formula & space group & system & functional & remark & result \\
\hline
CuPN2 & #122 & Fe_Cu defect, 1 in 8 & DFT (r2SCAN) & - & a 4.463 Å; c 7.701 Å; average distance from the dopant site to its 4 nearest neighbors 2.098 Å; relative change in mean atomic volume 0.227 % \\
intermetallic ScTiCo4Ga6 & #38 & - & MACE-MPA-0 (machine-learned potential) & - & heat of formation -0.4 eV atom⁻¹ \\
W2SeTe3 & P2/m & sheet, 4 layers & r²SCAN+rVV10 & - & cleavage energy Ecl 0.4 J/m² \\
MgIrZn & - & (110) film, about 9 Å thick, with In for the outermost Mg & DFT (PBEsol) & - & density of states N(E) averaged over approximately EF ± 0.2 eV 0.578 states/eV per atom \\
tin silicide SnSi4 & #8 & - & hybrid DFT (HSE06) & - & calculated width of the largest electronic gap close to EF 0.565 eV; calculated energy separation between the highest filled and lowest empty states 0.565 eV \\
Ge4Si5C3 & P3m1 & neutral C vacancy (site 2 of 3), 36-atom cell, from the pure elements & DFT (PBEsol) & - & E_f 1.1 eV \\
intermetallic NbMo3Ir6Co6 & #44 & - & PET-OMat-S (machine-learned potential) & - & vt (polycrystal) 3.114 km s⁻¹; Debye characteristic temperature from elastic data 434.1 K \\
CsPrS2 & R-3m & - & DFT (r2SCAN) & doubtful: the cell isn't fully relaxed & atomic volume 32 Å³ per atom \\
Ca3ScAu4 & P4/mmm & Zn substituting for Au (14-fold site), 1 in 16 & DFT (PBEsol) & - & energy of substitution 1.1 eV \\
tantalum molybdenum nitride TaMoN & #129 & - & PBEsol+DMFT & - & max. long-lived d moment (PM state) 0.000 μ_B; maximum instantaneous local moment of a d shell 1.709 μ_B \\
intermetallic Sc4Ir2Rh & #166 & - & hybrid DFT (HSE06) & doubtful: it includes the strain energy of another functional's geometry & heat of formation -1.1 eV atom⁻¹ \\
intermetallic BaCa3Pd & #221 & Ni_Pd defect, 1 in 8 & DFT (r2SCAN) & - & density of states N(E) averaged over approximately EF ± 0.4 eV 0.848 states/eV per atom \\
scandium aluminum nitride Sc3AlN2 & #194 & - & hybrid DFT (HSE06) & - & density of states N(E) averaged over approximately EF ± 0.4 eV 0.263 states/eV per atom \\
tin sesquiselenide (Sn2Se3) & #166 & nanosheet, 2 layers & r²SCAN+D3(BJ) & - & work function 5.0 eV \\
hafnium vanadium oxide HfVO4 & #13 & (010) face, 5.1 Å film & DFT (r2SCAN) & - & CBM depth below vacuum 5.0 eV \\
Zr4Zn2In5 & P2/m & neutral Zr vacancy (13-fold site), 33-atom cell & DFT (r2SCAN) & - & average outward movement of the atoms coordinating the defect site -0.031 Å; greatest distance moved by any host atom 0.108 Å \\
Be4SbAsN6 & #8 & - & DFT (r2SCAN) & - & bulk elastic modulus 186 GPa \\
intermetallic Ta5Rh4Pd & #123 & (101) face, 8.4 Å film & DFT (PBEsol) & - & surface formation energy 2.9 J/m² \\
intermetallic BaPdZn2 & #63 & - & OFR2 & - & density of states N(E) averaged over approximately EF ± 0.4 eV 0.490 states/eV per atom \\
Ba5Rh2Au & Fmmm & neutral Rh interstitial, 32-atom cell, from the pure elements & DFT (PBEsol) & - & E_f 0.7 eV \\
strontium calcium iodide Sr2CaI6 & #12 & nanosheet, 2 layers & vdW-DF2 & - & cleavage energy Ecl 0.2 J/m² \\
calcium gold bismuth selenide CaAuBiSe3 & #11 & (100) face, 15.1 Å film & DFT (LDA) & - & CBM depth below vacuum 4.6 eV \\
intermetallic Fe2Co & #164 & (10-10) face, 6.9 Å film & hybrid DFT (HSE06) & - & calculated band gap 0.0 eV \\
CoCu6Al & Pmmm & Fe substituting for Co, 1 in 4 & BEEF-vdW & - & density of states N(E) averaged over approximately EF ± 0.4 eV 0.510 states/eV per atom; spin polarisation in the vicinity of the Fermi level -2.43 %; total magnetization of the cell 0.776 μ_B; largest on-site spin moment 2.591 μ_B \\
lithium thallium gallium fluoride LiTl2GaF6 & #164 & - & DFT (LDA) & - & direction-averaged hole mass mh (harmonic mean) 1.458 m_e \\
intermetallic Co5Pd2Ni & #160 & Cu_Co defect (site 4 of 5), 5% Cu & DFT (PBEsol) & - & density of states N(E) averaged over approximately EF ± 0.4 eV 1.109 states/eV per atom; spin polarisation in the vicinity of the Fermi level -66.34 %; total magnetization of the cell 37.59 μ_B; largest on-site spin moment 1.803 μ_B \\
silver antimony disulfide (AgSbS2) & #13 & (001) face, 16.2 Å film & DFT (r2SCAN) & - & surface formation energy 0.2 J/m² \\
cesium manganese hydride Cs3MnH5 & #140 & Rb_Cs defect (8-fold site), 1 in 12 & DFT (r2SCAN) & - & energy of substitution 0.1 eV \\
Al4Ti3C6 & R-3m & neutral Al-on-Ti antisite (site 1 of 2), 52-atom cell & hybrid DFT (HSE06) & - & density of states N(E) averaged over approximately EF ± 0.4 eV 0.121 states/eV per atom \\
Zr3C2Si & #194 & Ge_Si defect, 1 in 8 & rVV10 & - & density of states N(E) averaged over approximately EF ± 0.4 eV 0.294 states/eV per atom \\
manganese chromium oxide MnCr2O8 & #147 & nanosheet, 1 layer & hybrid DFT (HSE06) & - & CBM depth below vacuum 6.9 eV \\
intermetallic BaMg6Ga4 & #187 & V_Mg^{0} defect (11-fold site), 33-atom cell, from the pure elements & SCAN+rVV10 & doubtful: it includes the strain energy of another functional's geometry & E_f 1.3 eV \\